PdSiTe (F4̄3m, cubic) was studied in AM05, where its lowest ω_opt(Γ) (< 0 if imaginary) equals 146.2 cm⁻¹. NiCuAl (Amm2) was studied in DFT (r2SCAN), where its computed E_g equals 0.0 eV. Within DFT (r2SCAN), NbTa₂VC₄ (Cmmm, orthorhombic) is found to have an E_form of -0.7 eV per atom. Y₆AsPS₄ (C2/m, monoclinic) was studied in PET-OMat-S (machine-learned potential), where its shear sound speed (polycrystalline) equals 3.096 km s⁻¹ and its Debye temperature from elastic constants equals 366.1 K. Al₃AgCu₂ (P4/mmm, tetragonal) was studied in r²SCAN+rVV10, where its computed E_g equals 0.0 eV. Within MACE-MPA-0 (machine-learned potential), Sr5CaSn2O2 (I4/mmm) is found to have a bulk modulus B of 47 GPa. Within PET-MAD-S 1.6 (machine-learned potential), HfLi₂Sr₂Se₅ (C2/m, monoclinic) is found to have a bulk modulus B of 41 GPa. Within hybrid DFT (HSE06), Ru₃W (Cmmm, orthorhombic) (same cell size and shape as WMo₃) is found to have a density of states within about 0.2 eV of the Fermi energy of 1.222 states/eV per atom and an average electron speed at the Fermi level of 3.565 10⁵ m/s. Ga₂GeTe (I4̄2d, tetragonal) was studied in DFT (PBEsol), where its Voigt–Reuss–Hill shear modulus equals 30.21 GPa, its VRH-averaged elastic modulus E equals 75.81 GPa, its single-crystal elastic constant C11 equals 79.06 GPa, its single-crystal elastic constant C12 equals 38.28 GPa and its single-crystal elastic constant C13 equals 36.94 GPa. ZnPtBa (P6₃/mmc, hexagonal) (+1% uniaxial strain parallel to [112̄0]) was studied in DFT (PBEsol), where its density of states within about 0.2 eV of the Fermi energy equals 0.458 states/eV per atom, its elastic strain energy equals 0.305 meV/atom and its uniaxial stress (tension positive) equals 0.433 GPa. Within HISS, ZnPd₄La (F4̄3m, cubic) is found to have a computed E_g of 0.0 eV. Hf₂OS (P6₃/mmc, hexagonal) was studied in HISS, where its computed E_g equals 0.0 eV. Within DFT (r2SCAN), BaLi₂SbP (I4mm, tetragonal) (same cell size and shape as Li₂BaAsP) is found to have a computed E_g of 0.2 eV. K2S (Fm-3m) was studied in DD-RSH-CAM, where its computed E_g equals 4.6 eV. Within hybrid DFT (HSE06), Sc4Ga2N (I4/mmm) (on the lattice of Y4Ga2N) is found to have a density of states within about 0.2 eV of the Fermi energy of 0.492 states/eV per atom. KIrS2 (R-3m) was studied in WC, where its computed lowest direct band-gap energy E_dir equals 1.268 eV. In4As3Sb (Pmm2) was studied in hybrid DFT (HSE06), where its lowest ω_opt(Γ) (< 0 if imaginary) equals 44.72 cm⁻¹. AlGaB₂As₃P (Pm, monoclinic) was studied in SCAN (remark: doubtful: it includes the strain energy of another functional's geometry), where its energy relative to the composition-weighted average of GaAlB₂P₄ and GaAlB₂As₄ in their Pm forms equals -31.42 meV/atom. Nb₃Ta₃As₃Sb₂P (C2, monoclinic) was studied in r²SCANh, where its volume per atom equals 18 Å³/atom. SnCuZr (P6̄m2, hexagonal) was studied in PET-OMat-S (machine-learned potential), where its bulk modulus B equals 106 GPa. Be₂Si₂Bi₃Sb (C2, monoclinic) was studied in DFT (r2SCAN), where its E_form equals 0.2 eV per atom. Within DFT (PBEsol), Na₂BrCl (Cmmm, orthorhombic) (remark: without LO-TO splitting) is found to have a highest-frequency Γ mode without LO–TO splitting of 206 cm⁻¹. cinnabar-type HgTe ((112̄0) plane strained biaxially by +2%, remaining dimensions unchanged) was studied in hybrid DFT (HSE06), where its lowest ω_opt(Γ) (< 0 if imaginary) equals 16.35 cm⁻¹. RbCs₃HFBr₂ (Pm, monoclinic) was studied in DFT (PBEsol) (remark: doubtful), where its hole effective mass m_h* harmonically averaged over directions equals 1.863 mₑ.